CNH2_ads on rhodium (111) by rev-vdW-DF2 => d_min(C–Rh), adsorbate C to surface Rh 1.98 Å, C–N bond length in the adsorbate 1.35 Å, N–H bond length in the adsorbate 1.02 Å